Calculated properties

Task: estimate the GAM result for Nb2Pt2S4TeSe3 (P1) (remark: doubtful: it includes the strain energy of another functional's geometry).
Answer: enthalpy of mixing ΔH_mix from the Cm end members NbPtS2Se2 and NbPtS2Te2 -4.070 meV/atom